Computed values

According to revTPSS, Fe₂MnPt (Fm-3m, cubic) has a net spin moment of 2.40 μB per atom.

According to GGA-PBEsol, ordered MnP₀.₂₅As₀.₇₅ (Pm, monoclinic) has a net spin moment of 0.77 μB per atom.

According to r²SCAN, Ni2MnSb (Pm-3m) has a net spin moment of 1.11 μB per atom. Experiment gives Ni2MnSb (L21, Fm-3m) a saturation moment per atom of 0.88 μB (spontaneous magnetisation at 4.2 or 5 K).

At the rVV10 level, Pb₂VMo₂Se₁₀ (P-3m1, trigonal) (lattice parameters set to Sn₂VMo₂Se₁₀ values) shows a net spin moment of 0.08 μB per atom.

According to HSEsol, LiCrS₂ (C2/m, monoclinic) has a net spin moment of 0.00 μB per atom.

According to HSE, cubic CaRuO₃ has a net spin moment of 0.40 μB per atom.

At the GGA-PBEsol level, CrV₂CN₂ (I4/mmm, tetragonal) (lattice parameters set to CrNb₂CN₂ values) (remark: doubtful) shows a net spin moment of 0.30 μB per atom.

At the HSE level, Co3PtCu2 (Amm2) (on the lattice of Co3NiCu2) shows a net spin moment of 1.05 μB per atom.

According to GGA-PBEsol, MnNi2Zn (R-3m) (on the lattice of MnIr2Zn) has a net spin moment of 0.00 μB per atom.

According to HSE, Fe₅Pt₄Ni (Pmmm, orthorhombic) has a net spin moment of 1.85 μB per atom.

At the HSE level, CuCdSn₄O₆ (Pm, monoclinic) (remark: doubtful: a missing or small moment may come from starting with too little spin, or none) shows a net spin moment of 0.00 μB per atom.

At the AM05 level, Co3CuInSb (P3m1) shows a net spin moment of 0.14 μB per atom.